DFT results

Al in place of Hf at the 180° domain wall on (010) in polar orthorhombic (Pca21) HfO2, with the tetragonal pattern kept and the polar layers in register, at -2% biaxial strain across the polar axis, charge -1, defect at (0, 0, 0) of the non-polar parent's cell, one defect per 52 Å² of wall, wall moving with oxygen staying in its cation tetrahedron | r2SCAN on r2SCAN+rVV10 geometries (remark: not checked against measurements; the wall slides freely from some places; a well on the path isn't counted; uncorrected for its images' field, which can attract the wall) | highest overall climb for the wall to pass the defect (easier direction): 0.407 eV | highest overall climb for the wall to pass the defect (harder direction): 0.407 eV
N in place of O at the head-to-tail 90° domain wall on (101) in tetragonal PbTiO3, charge -1, defect at (0.5, 0.5, 0) of the non-polar parent's cell, one defect per 89 Å² of wall | r2SCAN on r2SCAN+rVV10 geometries (remark: not checked against measurements; the periodic cell distorts the wall's potential step; uncorrected for its images' field, which can attract the wall; a lower bound) | highest overall climb for the wall to pass the defect (easier direction): 0.109 eV | highest overall climb for the wall to pass the defect (harder direction): 0.118 eV
180° domain wall on (010) in ferroelectric orthorhombic Pca2_1 Hf$_{0.5}$Zr$_{0.5}$O$_{2}$ with Ce substituted for Hf at the wall, tetragonal pattern unchanged across the wall, polar layers unshifted, cations ordered in alternating planes ⊥ c, charge q = 0, defect position (0, 0, 0) in nonpolar parent-cell coordinates, wall area 53 Å²/defect, non-crossing wall motion (each O stays in its own cation tetrahedron) | HSE06 on r2SCAN+rVV10 geometries (remark: not checked against measurements; the wall slides freely from some places) | highest overall climb for the wall to pass the defect (easier direction): 0.366 eV | highest overall climb for the wall to pass the defect (harder direction): 0.375 eV
Si in place of Hf at the 180° domain wall on (010) in polar orthorhombic (Pca21) Hf0.5Zr0.5O2, with the tetragonal pattern kept and the polar layers in register, cations ordered in planes that alternate along c, at -1% biaxial strain across the polar axis, charge 0, defect at (0, 0, 0) of the non-polar parent's cell, one defect per 53 Å² of wall, wall moving with oxygen staying in its cation tetrahedron | HSE06 on r2SCAN+rVV10 geometries (remark: not checked against measurements; the wall slides freely from some places; an upper bound) | highest overall climb for the wall to pass the defect (easier direction): 0.993 eV | highest overall climb for the wall to pass the defect (harder direction): 0.993 eV